First-principles data

According to r²SCAN, the O_i-Sn_Si complex in α-quartz silicon dioxide (P3221) (charge state -2, C1 symmetry) has a shortest O–Si bond length at the defect of 1.792 Å and a net integrated spin magnetization of 0 μB.